DFT results

Formula  Space group  Functional  Average electron effective mass [m_0]
MnK2O4  Pnma  r2SCAN+U  4.40
Ca11(CN2)2N6  P42/mnm  r²SCAN  0.58
K4CdAsP  R3m  r2SCAN+rVV10  0.28
AgTa3O8  P21/c  r²SCAN  3.50